With transition-state theory with Eckart tunneling on PBE0-D3(BJ)//ωB97X-D3(BJ), we obtain for the gas-phase reaction Si(CH3)2(N(CH3)2)2 + C6H5OH → Si(CH3)2(OC6H5)(N(CH3)2) + HN(CH3)2 (second reactant: a molecular model of a phenolic hydroxyl; surface modeled: an oxidised carbon mask, or a resist) (remark: not checked against measurements; part of the path wasn't followed, so the barrier may be higher) a log10 rate constant (cm3 molecule-1 s-1, 100 °C, high-P limit) of -23.7, a log10 rate constant (cm3 molecule-1 s-1, 200 °C, high-P limit) of -22.2, a log10 rate constant (cm3 molecule-1 s-1, 300 °C, high-P limit) of -21.2 and a log10 rate constant (cm3 molecule-1 s-1, 400 °C, high-P limit) of -20.5.
Calculations on the gas-phase abstraction RuCl2(CO)3 + H → RuCl(CO)3 + HCl with transition-state theory with Eckart tunneling on PW6B95-D3(BJ)//ωB97X-D3(BJ) (remark: not checked against measurements; in ωB97M-V at 300 °C it's limited by collisions, so only an upper bound; overstated, as the saddle lies below the reactants) yield a log10 rate constant (cm3 molecule-1 s-1, 100 °C, high-P limit) of -8.7, a log10 rate constant (cm3 molecule-1 s-1, 200 °C, high-P limit) of -8.6, a log10 rate constant (cm3 molecule-1 s-1, 300 °C, high-P limit) of -8.6 and a log10 rate constant (cm3 molecule-1 s-1, 400 °C, high-P limit) of -8.5.
With transition-state theory with Eckart tunneling on ωB97M-V//ωB97X-D3(BJ) (ωB97X-V for some structures), we obtain for the gas-phase protolysis WCl6 + CH3OH → W(CH3O)Cl5 + HCl (remark: this method missed its lab check on rates; part of the path wasn't followed, so the barrier may be higher) a log10 rate constant (cm3 molecule-1 s-1, 100 °C, high-P limit) of -22.4, a log10 rate constant (cm3 molecule-1 s-1, 200 °C, high-P limit) of -20.6, a log10 rate constant (cm3 molecule-1 s-1, 300 °C, high-P limit) of -19.3 and a log10 rate constant (cm3 molecule-1 s-1, 400 °C, high-P limit) of -18.4.
With transition-state theory with Eckart tunneling on ωB97M-V//ωB97X-D3(BJ), we obtain for the gas-phase reaction MoF6 + Si(OH)(NH2)3 → Mo(OSi(NH2)3)F5 + HF (second reactant: a molecular model of a silanol on nitride; surface modeled: silicon nitride) (remark: not checked against measurements) a log10 rate constant (cm3 molecule-1 s-1, 100 °C, high-P limit) of -20.7, a log10 rate constant (cm3 molecule-1 s-1, 200 °C, high-P limit) of -19.7, a log10 rate constant (cm3 molecule-1 s-1, 300 °C, high-P limit) of -18.9 and a log10 rate constant (cm3 molecule-1 s-1, 400 °C, high-P limit) of -18.4.
With transition-state theory with Eckart tunneling on PBE0-D3(BJ)//ωB97X-D3(BJ), we obtain for NbI5 + HCOOH → Nb(HCOO)I4 + HI (gas-phase protonolysis) (remark: the same calculation in ωB97M-V missed its lab check on rates; overstated, as the saddle lies below the reactants; another path may be far faster) a log10 rate constant (cm3 molecule-1 s-1, 100 °C, high-P limit) of -15.1, a log10 rate constant (cm3 molecule-1 s-1, 200 °C, high-P limit) of -14.9, a log10 rate constant (cm3 molecule-1 s-1, 300 °C, high-P limit) of -14.8 and a log10 rate constant (cm3 molecule-1 s-1, 400 °C, high-P limit) of -14.7.
Calculations on the MoO2I + SiCl3I abstraction channel of the gas-phase MoO2I2 + SiCl3 reaction with transition-state theory with Eckart tunneling on PBE0-D3(BJ)//ωB97X-D3(BJ) (remark: not checked against measurements; part of the path wasn't followed, so the barrier may be higher; overstated, as the saddle lies below the reactants) yield a log10 rate constant (cm3 molecule-1 s-1, 100 °C, high-P limit) of -13.2, a log10 rate constant (cm3 molecule-1 s-1, 200 °C, high-P limit) of -13.7, a log10 rate constant (cm3 molecule-1 s-1, 300 °C, high-P limit) of -13.9 and a log10 rate constant (cm3 molecule-1 s-1, 400 °C, high-P limit) of -14.1.
With transition-state theory with Eckart tunneling on PBE0-D3(BJ)//ωB97X-D3(BJ), we obtain for the SiH2(CH2)(CH3) + H2O abstraction channel of the gas-phase SiH2(CH3)2 + OH reaction a log10 rate constant (cm3 molecule-1 s-1, 100 °C, high-P limit) of -10.9, a log10 rate constant (cm3 molecule-1 s-1, 200 °C, high-P limit) of -11.1, a log10 rate constant (cm3 molecule-1 s-1, 300 °C, high-P limit) of -11.3 and a log10 rate constant (cm3 molecule-1 s-1, 400 °C, high-P limit) of -11.3.
With transition-state theory with Eckart tunneling on CCSD(T)//ωB97X-D3(BJ), we obtain for the gas-phase silylation reaction SiF4 + Si2H6 → SiH3SiF3 + SiH3F (remark: not checked against measurements) a log10 rate constant (cm3 molecule-1 s-1, 100 °C, high-P limit) of -50.6, a log10 rate constant (cm3 molecule-1 s-1, 200 °C, high-P limit) of -42.8, a log10 rate constant (cm3 molecule-1 s-1, 300 °C, high-P limit) of -37.7 and a log10 rate constant (cm3 molecule-1 s-1, 400 °C, high-P limit) of -34.1.
Calculations on the gas-phase reaction Ru(dmbd)(CO)2 + Si(NH2)4 → RuH(NHSi(NH2)3)(dmbd)(CO)2 (second reactant: a molecular model of an amino group; surface modeled: silicon nitride; dmbd: 2,3-dimethylbutadiene) with transition-state theory with Eckart tunneling on PW6B95-D3(BJ)//ωB97X-D3(BJ) (remark: not checked against measurements; the pair has a much lower bound form, so the molecule may stay on the site instead; part of the path wasn't followed, so the barrier may be higher) yield a log10 rate constant (cm3 molecule-1 s-1, 100 °C, high-P limit) of -27.6, a log10 rate constant (cm3 molecule-1 s-1, 200 °C, high-P limit) of -25.1, a log10 rate constant (cm3 molecule-1 s-1, 300 °C, high-P limit) of -23.5 and a log10 rate constant (cm3 molecule-1 s-1, 400 °C, high-P limit) of -22.3.
With transition-state theory with Eckart tunneling on CCSD(T)//ωB97X-D3(BJ), we obtain for the vapor-phase abstraction reaction of SiH4 with oxygen atoms producing SiH3 and OH (remark: this method's rates of abstraction were about tenfold off measurements; a structure keeps a stray imaginary mode) a log10 rate constant (cm3 molecule-1 s-1, 100 °C, high-P limit) of -13.5, a log10 rate constant (cm3 molecule-1 s-1, 200 °C, high-P limit) of -12.8, a log10 rate constant (cm3 molecule-1 s-1, 300 °C, high-P limit) of -12.3 and a log10 rate constant (cm3 molecule-1 s-1, 400 °C, high-P limit) of -12.0.
Calculations on the gas-phase reaction Si(CH3)3(N(CH3)2) + Si(OCH3)(OSiH3)3 → Si(CH3)3(OCH3) + Si(OSiH3)3(N(CH3)2) (second reactant: a molecular model of a methoxy group; surface modeled: silica) with transition-state theory with Eckart tunneling on r2SCAN-D4//ωB97X-D3(BJ) (remark: not checked against measurements; part of the path wasn't followed, so the barrier may be higher) yield a log10 rate constant (cm3 molecule-1 s-1, 100 °C, high-P limit) of -30.4, a log10 rate constant (cm3 molecule-1 s-1, 200 °C, high-P limit) of -28.1, a log10 rate constant (cm3 molecule-1 s-1, 300 °C, high-P limit) of -26.5 and a log10 rate constant (cm3 molecule-1 s-1, 400 °C, high-P limit) of -25.4.
Calculations on the gas-phase abstraction Ru(CH2CHCHCH2)(PhEt) + OH → Ru(cyclo[C(CHCH3)CHCHCHCHCH])(CH2CHCHCH2) + H2O (PhEt: ethylbenzene) with transition-state theory with Eckart tunneling on PBE0-D3(BJ)//ωB97X-D3(BJ) (remark: not checked against measurements; in ωB97M-V at 300 °C it's limited by collisions, so only an upper bound; overstated, as the saddle lies below the reactants) yield a log10 rate constant (cm3 molecule-1 s-1, 100 °C, high-P limit) of -9.3, a log10 rate constant (cm3 molecule-1 s-1, 200 °C, high-P limit) of -9.2, a log10 rate constant (cm3 molecule-1 s-1, 300 °C, high-P limit) of -9.2 and a log10 rate constant (cm3 molecule-1 s-1, 400 °C, high-P limit) of -9.2.
Calculations on the gas-phase reaction Ru(C2H5)Cp(CO)2 + SiCl(OSiH3)3 → RuCpCl(CO)2 + Si(OSiH3)3(CH2CH3) (second reactant: a molecular model of a chloride; surface modeled: silica) with transition-state theory with Eckart tunneling on ωB97M-V//ωB97X-D3(BJ) (remark: not checked against measurements) yield a log10 rate constant (cm3 molecule-1 s-1, 100 °C, high-P limit) of -41.5, a log10 rate constant (cm3 molecule-1 s-1, 200 °C, high-P limit) of -36.5, a log10 rate constant (cm3 molecule-1 s-1, 300 °C, high-P limit) of -33.2 and a log10 rate constant (cm3 molecule-1 s-1, 400 °C, high-P limit) of -30.8.
With transition-state theory with Eckart tunneling on r2SCAN-D4//ωB97X-D3(BJ), we obtain for the gas-phase ligand exchange Ir(EtCp)(chd) + AlH3 → IrH(chd) + AlH2(EtCp) (chd: 1,3-cyclohexadiene) (remark: not checked against measurements; in ωB97M-V at 300 °C it's limited by the products' separation, so only an upper bound) a log10 rate constant (cm3 molecule-1 s-1, 100 °C, high-P limit) of -26.6, a log10 rate constant (cm3 molecule-1 s-1, 200 °C, high-P limit) of -22.3, a log10 rate constant (cm3 molecule-1 s-1, 300 °C, high-P limit) of -19.5 and a log10 rate constant (cm3 molecule-1 s-1, 400 °C, high-P limit) of -17.5.
Calculations on the gas-phase reaction Hf(CH3)2Cp2 + SiH3OH → Hf(OSiH3)(CH3)Cp2 + CH4 (second reactant: a molecular model of a lone silanol, in its smallest model; surface modeled: silica) with transition-state theory with Eckart tunneling on r2SCAN-D4//ωB97X-D3(BJ) (remark: not checked against measurements) yield a log10 rate constant (cm3 molecule-1 s-1, 100 °C, high-P limit) of -17.5, a log10 rate constant (cm3 molecule-1 s-1, 200 °C, high-P limit) of -17.2, a log10 rate constant (cm3 molecule-1 s-1, 300 °C, high-P limit) of -17.0 and a log10 rate constant (cm3 molecule-1 s-1, 400 °C, high-P limit) of -16.9.
With transition-state theory with Eckart tunneling on PBE0-D3(BJ)//ωB97X-D3(BJ), we obtain for the gas-phase silylation reaction MoCl4 + SiH4 → Mo(SiH3)Cl3 + HCl (remark: not checked against measurements) a log10 rate constant (cm3 molecule-1 s-1, 100 °C, high-P limit) of -28.8, a log10 rate constant (cm3 molecule-1 s-1, 200 °C, high-P limit) of -25.3, a log10 rate constant (cm3 molecule-1 s-1, 300 °C, high-P limit) of -23.0 and a log10 rate constant (cm3 molecule-1 s-1, 400 °C, high-P limit) of -21.3.